Simulation summary

[LAK] orthorhombic YNiC2 (space group Amm2, No. 38), r2SCAN-optimized geometry with lattice parameters a < b < c (remark: the lattice has imaginary phonons at 295 K in one or more functionals): ballistic conductance per area (across the (111) plane) = 0.421 ×10¹⁵ S/m²
[LAK] Hf5Ge3 (space group P63/mcm), r2SCAN structure: ballistic conductance per area (across the (0001) plane) = 0.391 ×10¹⁵ S/m², ballistic conductance per area (across the (10-10) plane) = 0.253 ×10¹⁵ S/m², ballistic conductance per area (across the (11-20) plane) = 0.250 ×10¹⁵ S/m², ballistic conductance per area (across the (10-11) plane) = 0.362 ×10¹⁵ S/m²